First-principles data

With ωB97M-V/SMD//B3LYP-D4, we obtain for the second transition state in the aqueous cleavage of the In-O bond of In(OH)2(H2O)-OIn(OH)2(H2O) (a cluster model of In2O3) by H2O2 (keeping its O-O bond) (3 further explicit waters, etchant at 1 mol/L, a path on which the metal first binds the new group; at this point: In-O breaks) an In-O WBO (bond to leaving group) of 0.09, an intrinsic atomic orbital partial charge on the central indium atom of 1.56 e and a q_IAO(leaving O) of -0.91 e.